tetragonal MgF2, Mo replacing Mg (MoMg) by r2SCAN with HSE06 band edges (remark: less sure for a partly filled d or f shell; the host's gap may be too narrow) => (+/0) donor level above the valence band 7.14 eV, donor ionization energy (+/0) 2.33 eV
α-quartz SiO2 [P3221], Cr on Si's site, net spin 1 μB at charge +1 and 2 μB at charge 0 by HSE06 => (+/0) donor level above the valence band 1.58 eV, donor ionization energy (+/0) 6.24 eV
3C-SiC [F-43m], Y on Si's site by G0W0@r2SCAN + r2SCAN relaxation energies (remark: less sure for a partly filled d or f shell; not converged with the cell's size; not checked against measurements) => acceptor ionization energy (0/-) 1.12 eV
cubic Dy2 O3 [Ia-3], N interstitial (N_i) by r2SCAN with HSE06 band edges (remark: a lower state may be missing; the guest may have taken a host atom's site; the host's gap may be too narrow; 4f levels left out) => (-/3-) transition level above the valence band 3.41 eV, (-/3-) transition level below the conduction band 2.04 eV
monoclinic Ga1 In1 O4 Zn1 [P2/m], H–vacancy defect pair (H_i–V_Zn), with its cations ordered, net spin 1 μB at charge +2 and 0 μB at charge +1 by DD-r2SCAN => (2+/+) double donor level above the valence band 0.94 eV, (2+/+) double donor level below the conduction band 3.14 eV
Ge on Se's site in free-standing monolayer InSe by dielectric-dependent range-separated hybrid r2SCAN (remark: the defect holds the carrier little better than the perfect sheet does; a charge is only barely stable; such values missed their lab check) => (2+/+) double donor level above the valence band 0.31 eV, (2+/+) double donor level below the conduction band 2.87 eV, absolute (+2/+1) transition level (vacuum level = 0) -6.63 eV
monoclinic Ga2O3, As interstitial (As_i) by r2SCAN with HSE06 band edges (remark: a lower state may be missing; an unsure finite-size correction; the host's gap may be too narrow) => (5+/3+) transition level above the valence band 1.86 eV, (5+/3+) transition level below the conduction band 2.33 eV, (3+/+) transition level above the valence band 2.85 eV, (3+/+) transition level below the conduction band 1.35 eV
2H-WSe2, Cr replacing W (CrW) by r2SCAN+rVV10 with HSE06 band edges (remark: a lower state may be missing; less sure for a partly filled d or f shell; this method missed its lab check) => acceptor ionization energy (0/-) 1.03 eV, (0/-) acceptor level below the conduction band 0.47 eV